Within PBEsol ΔSCF on r²SCAN geometries, interstitial F next to interstitial F in monoclinic HfO2 (P21/c) (charge -2, atom: Hf with 7 O at 2.05 to 2.30 Å and 1 F at 2.14 Å, 2.1 Å from the defect) (remark: such values missed their lab check, which had only other elements; the frozen core may make Hf's shifts 10 to 20% too large) is found to have a Hf 4f binding energy shift with respect to the pristine bulk of -0.38 eV.